According to WC, the (001) surface of Fe (Fm-3m) (5.5 Å film) has a density of states within about 0.2 eV of the Fermi level of 0.802 states/eV per atom, a spin polarisation near the Fermi level of -22.40 % and a largest spin moment on one atom of 2.538 μB.